Formula	Space group	Case	Functional	Remark	Result
Ti4NiAg	Cmmm	constrained to the Ti4PdAg lattice	HSE	-	lowest ω_opt(Γ) (< 0 if imaginary) -124.6 cm⁻¹
B2CO	I-42d	under 2.5 GPa	GGA-PBEsol	-	lowest ω_opt(Γ) (< 0 if imaginary) 409.0 cm⁻¹; mean clamped-ion dielectric constant 5.132; n∞ (orientational average) 2.265; signed birefringence (nε − nω) 0.016
K5H4Cl	Immm	-	GGA-PBEsol	-	lowest ω_opt(Γ) (< 0 if imaginary) 44.02 cm⁻¹; mean clamped-ion dielectric constant 2.717; n∞ (orientational average) 1.648
InGa2N2As	P3m1	-	HSE	-	lowest ω_opt(Γ) (< 0 if imaginary) 61.70 cm⁻¹
NaBaSF	P4/nmm	-	PET-MAD-S 1.6 (machine-learned potential)	-	lowest ω_opt(Γ) (< 0 if imaginary) 68.86 cm⁻¹
CaSn2S3	I4/mmm	-	GGA-PBEsol	-	lowest ω_opt(Γ) (< 0 if imaginary) 54.60 cm⁻¹
ZnInAlTe4	I-4	-	PET-MAD-S 1.6 (machine-learned potential)	-	lowest ω_opt(Γ) (< 0 if imaginary) 59.08 cm⁻¹; Tr(κL)/3 at 300 K 5.029 W m-1 K-1; κL perpendicular to c at 300 K 4.635 W m-1 K-1; lattice contribution to the c-axis thermal conductivity at 300 K 5.818 W m-1 K-1; Tr(κL)/3 at 300 K with zero isotopic mass variance 5.123 W m-1 K-1
Cs2KAgF6	Fm-3m	-	HSEsol	doubtful: a missing or small moment may come from starting with too little spin, or none	lowest ω_opt(Γ) (< 0 if imaginary) -2189 cm⁻¹
chalcopyrite AgInSe2	I-42d	-4.5% uniaxial strain along [110]	PET-OMAD-S (machine-learned potential)	-	lowest ω_opt(Γ) (< 0 if imaginary) 20.53 cm⁻¹
Na2HgSiS4	I-42m	-4.5% [110] uniaxial strain	AM05	-	lowest ω_opt(Γ) (< 0 if imaginary) 28.90 cm⁻¹
MgCdSc8Zr2	I4/mmm	under biaxial strain of -0.8% in the (110) plane	r²SCAN	-	lowest ω_opt(Γ) (< 0 if imaginary) 72.39 cm⁻¹
Fe3Ga	Immm	-	HSE	-	lowest ω_opt(Γ) (< 0 if imaginary) 141.1 cm⁻¹